Relaxed structures from a DFT study of H2O adsorbed on Rh(211) precovered with 2.8 CH2CHCH2 per nm²

They can include metastable forms and reference structures, such as a clean host or a free molecule. Learned potentials proposed many of the starting structures, and made any amorphous part.

A slab (C9H17ORh72), relaxed in rev-vdW-DF2 with the first 36 atoms held:
99
Lattice="10.4379 0 0 -2.0876 10.227 0 0 0 25" pbc="T T F"
Rh 9.394 0.852 6
Rh 7.307 2.557 6
Rh 5.219 4.261 6
Rh 3.131 5.966 6
Rh 1.044 7.67 6
Rh -1.044 9.375 6
Rh 3.479 0 6.778
Rh 1.392 1.704 6.778
Rh -0.696 3.409 6.778
Rh 7.654 5.114 6.778
Rh 5.567 6.818 6.778
Rh 3.479 8.523 6.778
Rh 5.915 0.852 7.556
Rh 3.827 2.557 7.556
Rh 1.74 4.261 7.556
Rh -0.348 5.966 7.556
Rh 8.002 7.67 7.556
Rh 5.915 9.375 7.556
Rh 0 0 8.334
Rh 8.35 1.704 8.334
Rh 6.263 3.409 8.334
Rh 4.175 5.114 8.334
Rh 2.088 6.818 8.334
Rh 0 8.523 8.334
Rh 2.436 0.852 9.112
Rh 0.348 2.557 9.112
Rh 8.698 4.261 9.112
Rh 6.611 5.966 9.112
Rh 4.523 7.67 9.112
Rh 2.436 9.375 9.112
Rh 6.959 0 9.89
Rh 4.871 1.704 9.89
Rh 2.783 3.409 9.89
Rh 0.696 5.114 9.89
Rh -1.392 6.818 9.89
Rh 6.959 8.523 9.89
Rh 9.381 0.837 10.649
Rh 7.291 2.543 10.648
Rh 1.03 7.654 10.649
Rh 5.205 4.249 10.655
Rh 3.118 5.951 10.654
Rh -1.055 9.359 10.651
Rh 1.374 1.693 11.398
Rh 9.725 3.392 11.403
Rh 7.629 5.105 11.418
Rh 5.559 6.802 11.414
Rh 3.465 8.508 11.399
Rh 1.379 10.216 11.396
Rh 5.921 0.864 12.215
Rh 3.82 2.571 12.196
Rh 1.756 4.261 12.222
Rh -0.347 5.974 12.188
Rh 7.994 7.661 12.25
Rh 5.925 9.377 12.192
Rh 0.012 0.002 13.001
Rh 8.339 1.702 13.026
Rh 6.257 3.399 13.019
Rh 4.161 5.119 13.015
Rh 2.081 6.819 13.023
Rh 0.01 8.528 13.019
Rh 2.425 0.823 13.675
Rh 0.311 2.549 13.687
Rh 8.687 4.244 13.692
Rh 4.5 7.67 13.69
Rh 2.424 9.365 13.698
Rh 6.586 5.969 13.755
Rh 0.643 5.091 14.442
Rh 4.814 1.682 14.472
Rh 2.711 3.312 14.519
Rh 9.036 6.779 14.49
Rh 6.978 8.58 14.485
Rh 4.808 10.178 14.462
H 4.961 5.299 15.601
H 6.136 4.311 15.664
H 10.128 0.381 15.937
O 5.913 5.252 15.86
C 7.665 9.614 16.208
C 0.857 5.995 16.316
H 1.833 6.495 16.347
C 7.439 0.371 16.428
H 7.877 1.379 16.42
C -0.297 6.884 16.393
H 1.907 1.545 16.451
C 4.588 2.096 16.516
C 2.122 2.62 16.473
H -0.099 7.962 16.458
C 6.282 9.498 16.521
C 3.472 3.033 16.586
C 8.822 6.401 16.593
H 8.387 8.985 16.73
H 8.681 5.331 16.776
H 4.358 1.086 16.893
H 5.54 2.474 16.914
H 1.323 3.231 16.892
H 6.534 0.282 17.038
H 3.675 4.047 16.95
H 0.801 5.123 16.986
H 8.041 7.035 17.012
H 5.933 8.59 17.026

A slab (C9H17ORh72), relaxed in rev-vdW-DF2 with the first 36 atoms held:
99
Lattice="10.4379 0 0 -2.0876 10.227 0 0 0 25" pbc="T T F"
Rh 9.394 0.852 6
Rh 7.307 2.557 6
Rh 5.219 4.261 6
Rh 3.131 5.966 6
Rh 1.044 7.67 6
Rh -1.044 9.375 6
Rh 3.479 0 6.778
Rh 1.392 1.704 6.778
Rh -0.696 3.409 6.778
Rh 7.654 5.114 6.778
Rh 5.567 6.818 6.778
Rh 3.479 8.523 6.778
Rh 5.915 0.852 7.556
Rh 3.827 2.557 7.556
Rh 1.74 4.261 7.556
Rh -0.348 5.966 7.556
Rh 8.002 7.67 7.556
Rh 5.915 9.375 7.556
Rh 0 0 8.334
Rh 8.35 1.704 8.334
Rh 6.263 3.409 8.334
Rh 4.175 5.114 8.334
Rh 2.088 6.818 8.334
Rh 0 8.523 8.334
Rh 2.436 0.852 9.112
Rh 0.348 2.557 9.112
Rh 8.698 4.261 9.112
Rh 6.611 5.966 9.112
Rh 4.523 7.67 9.112
Rh 2.436 9.375 9.112
Rh 6.959 0 9.89
Rh 4.871 1.704 9.89
Rh 2.783 3.409 9.89
Rh 0.696 5.114 9.89
Rh -1.392 6.818 9.89
Rh 6.959 8.523 9.89
Rh 9.381 0.84 10.649
Rh -1.056 9.36 10.65
Rh 7.291 2.543 10.652
Rh 5.202 4.244 10.662
Rh 3.116 5.951 10.658
Rh 1.032 7.652 10.657
Rh 1.376 1.688 11.408
Rh 9.724 3.4 11.402
Rh 7.64 5.097 11.404
Rh 5.551 6.798 11.404
Rh 3.467 8.514 11.399
Rh 1.372 10.217 11.399
Rh 5.909 0.867 12.185
Rh 3.838 2.554 12.225
Rh 1.74 4.276 12.197
Rh -0.349 5.969 12.235
Rh 8.015 7.669 12.192
Rh 5.93 9.384 12.208
Rh 8.347 1.707 13.022
Rh 6.258 3.415 13.031
Rh 4.163 5.107 13.041
Rh 2.098 6.826 13.035
Rh 0.013 8.528 13.007
Rh 8.341 10.222 13.024
Rh 2.416 0.84 13.7
Rh 0.324 2.536 13.685
Rh 8.66 4.254 13.697
Rh 6.593 5.951 13.699
Rh 4.513 7.665 13.696
Rh 2.42 9.368 13.692
Rh 4.823 10.202 14.438
Rh 4.843 1.664 14.506
Rh 2.7 3.367 14.462
Rh 0.629 5.039 14.495
Rh -1.38 6.85 14.481
Rh 6.902 8.463 14.458
H -0.255 8.842 15.939
H 3.25 8.07 16.029
C -0.656 7.859 16.211
C 7.142 0.772 16.348
H 8.158 1.178 16.425
C 6.071 1.748 16.381
H 6.351 2.809 16.375
C 7.485 8.885 16.414
H 7.942 9.884 16.387
C 2.587 3.98 16.462
C 0.152 4.574 16.541
C 1.516 4.96 16.513
C 8.396 7.771 16.52
C 4.721 1.397 16.635
H -0.092 3.51 16.635
H 4.27 7.122 16.64
H 3.582 4.356 16.734
H 1.806 5.999 16.705
H 0.053 7.213 16.73
H 4.491 0.356 16.883
H 2.335 3.018 16.935
H -0.606 5.247 16.941
O 3.515 7.684 16.895
H 8.027 6.876 17.034
H 6.583 8.823 17.032
H 4.879 10.102 16.96
H 4.057 2.135 17.075

A slab (C9H17ORh72), relaxed in rev-vdW-DF2 with the first 36 atoms held:
99
Lattice="10.4379 0 0 -2.0876 10.227 0 0 0 25" pbc="T T F"
Rh 9.394 0.852 6
Rh 7.307 2.557 6
Rh 5.219 4.261 6
Rh 3.131 5.966 6
Rh 1.044 7.67 6
Rh -1.044 9.375 6
Rh 3.479 0 6.778
Rh 1.392 1.704 6.778
Rh -0.696 3.409 6.778
Rh 7.654 5.114 6.778
Rh 5.567 6.818 6.778
Rh 3.479 8.523 6.778
Rh 5.915 0.852 7.556
Rh 3.827 2.557 7.556
Rh 1.74 4.261 7.556
Rh -0.348 5.966 7.556
Rh 8.002 7.67 7.556
Rh 5.915 9.375 7.556
Rh 0 0 8.334
Rh 8.35 1.704 8.334
Rh 6.263 3.409 8.334
Rh 4.175 5.114 8.334
Rh 2.088 6.818 8.334
Rh 0 8.523 8.334
Rh 2.436 0.852 9.112
Rh 0.348 2.557 9.112
Rh 8.698 4.261 9.112
Rh 6.611 5.966 9.112
Rh 4.523 7.67 9.112
Rh 2.436 9.375 9.112
Rh 6.959 0 9.89
Rh 4.871 1.704 9.89
Rh 2.783 3.409 9.89
Rh 0.696 5.114 9.89
Rh -1.392 6.818 9.89
Rh 6.959 8.523 9.89
Rh 5.206 4.246 10.649
Rh 1.031 7.655 10.646
Rh -1.059 9.36 10.648
Rh 9.38 0.838 10.655
Rh 7.291 2.542 10.65
Rh 3.121 5.95 10.651
Rh 1.369 1.697 11.418
Rh 9.729 3.388 11.42
Rh 7.641 5.098 11.4
Rh 5.555 6.808 11.399
Rh 3.464 8.509 11.4
Rh 1.375 10.213 11.399
Rh 5.934 0.852 12.22
Rh 3.83 2.564 12.189
Rh 1.728 4.25 12.245
Rh -0.34 5.972 12.195
Rh 8.006 7.684 12.231
Rh 5.915 9.387 12.2
Rh 8.331 1.706 13.013
Rh 6.257 3.411 13.025
Rh 4.186 5.118 13.017
Rh 2.097 6.822 12.995
Rh -0.001 8.527 13.021
Rh 8.35 10.223 13.015
Rh 2.429 0.835 13.691
Rh 8.681 4.268 13.696
Rh 6.603 5.943 13.697
Rh 4.503 7.646 13.675
Rh 2.411 9.374 13.691
Rh 0.315 2.558 13.762
Rh 4.823 1.69 14.453
Rh 2.76 3.365 14.482
Rh 0.723 5.163 14.483
Rh 9.007 6.791 14.467
Rh 6.904 8.471 14.471
Rh 4.802 10.173 14.503
H 10.196 0.829 15.601
H 9.091 1.897 15.625
O 10.041 1.77 15.862
H 1.947 7.146 15.861
C 1.485 6.2 16.17
H -0.202 8.345 16.198
C 4.958 2.617 16.33
C -0.728 7.39 16.34
H 5.937 3.111 16.387
C 3.805 3.502 16.397
H 4.544 8.066 16.434
H 3.996 4.58 16.471
C 0.098 6.22 16.49
C 5.272 8.886 16.467
C 2.491 2.999 16.581
C 6.653 8.502 16.559
C 4.751 10.197 16.623
H 2.144 5.54 16.734
H 2.362 1.928 16.761
H 5.798 0.036 16.944
H 6.824 7.471 16.886
H 7.492 0.755 17.023
H 4.88 1.74 16.987
H 1.689 3.619 16.981
H 8.852 7.45 17.012
H 7.341 9.233 17.005
H -0.32 5.381 17.058

A slab (C9H17ORh72), relaxed in rev-vdW-DF2 with the first 36 atoms held:
99
Lattice="10.4379 0 0 -2.0876 10.227 0 0 0 25" pbc="T T F"
Rh 9.394 0.852 6
Rh 7.307 2.557 6
Rh 5.219 4.261 6
Rh 3.131 5.966 6
Rh 1.044 7.67 6
Rh -1.044 9.375 6
Rh 3.479 0 6.778
Rh 1.392 1.704 6.778
Rh -0.696 3.409 6.778
Rh 7.654 5.114 6.778
Rh 5.567 6.818 6.778
Rh 3.479 8.523 6.778
Rh 5.915 0.852 7.556
Rh 3.827 2.557 7.556
Rh 1.74 4.261 7.556
Rh -0.348 5.966 7.556
Rh 8.002 7.67 7.556
Rh 5.915 9.375 7.556
Rh 0 0 8.334
Rh 8.35 1.704 8.334
Rh 6.263 3.409 8.334
Rh 4.175 5.114 8.334
Rh 2.088 6.818 8.334
Rh 0 8.523 8.334
Rh 2.436 0.852 9.112
Rh 0.348 2.557 9.112
Rh 8.698 4.261 9.112
Rh 6.611 5.966 9.112
Rh 4.523 7.67 9.112
Rh 2.436 9.375 9.112
Rh 6.959 0 9.89
Rh 4.871 1.704 9.89
Rh 2.783 3.409 9.89
Rh 0.696 5.114 9.89
Rh -1.392 6.818 9.89
Rh 6.959 8.523 9.89
Rh 7.295 2.546 10.641
Rh 5.211 4.253 10.649
Rh 9.388 0.836 10.656
Rh 3.122 5.95 10.653
Rh 1.029 7.656 10.656
Rh -1.052 9.36 10.659
Rh 1.384 1.679 11.416
Rh 9.734 3.388 11.401
Rh 7.633 5.105 11.414
Rh 5.564 6.801 11.413
Rh 3.462 8.504 11.395
Rh 1.37 10.216 11.417
Rh 5.921 0.848 12.193
Rh 3.818 2.55 12.19
Rh 1.76 4.261 12.211
Rh -0.344 5.971 12.186
Rh 5.923 9.38 12.194
Rh 8.005 7.655 12.257
Rh 8.346 1.707 13.021
Rh 6.27 3.407 12.999
Rh 4.157 5.108 13.013
Rh 2.09 6.816 13.028
Rh 0.008 8.523 13.023
Rh -2.084 10.219 13.018
Rh 0.318 2.558 13.68
Rh 8.691 4.242 13.686
Rh 4.504 7.661 13.688
Rh 2.434 9.35 13.687
Rh 2.428 0.811 13.819
Rh 6.581 5.95 13.768
Rh 4.883 1.683 14.393
Rh 0.652 5.082 14.441
Rh 2.752 3.341 14.491
Rh 9.038 6.766 14.503
Rh 6.916 8.529 14.464
Rh 4.817 10.219 14.48
H 4.952 5.072 15.604
H 6.234 4.233 15.665
C 2.314 0.775 15.934
O 5.906 5.144 15.855
H 1.458 0.125 16.149
H 9.815 0.25 16.113
H 3.26 0.335 16.292
C 2.133 2.184 16.291
C 7.162 9.552 16.284
C 7.171 0.771 16.427
H 7.782 1.678 16.351
C 0.835 5.843 16.373
C -0.29 6.769 16.435
H 1.114 2.509 16.53
H 1.827 6.301 16.473
H -0.059 7.837 16.531
C 5.748 9.738 16.524
C 3.208 3.068 16.573
C 8.808 6.334 16.591
H 4.208 2.638 16.736
H 8.623 5.266 16.745
H 7.679 8.836 16.932
H 6.228 0.89 16.969
H 0.717 4.929 16.979
H 8.05 6.984 17.024
H 5.202 8.903 16.975
H 3.026 3.996 17.122
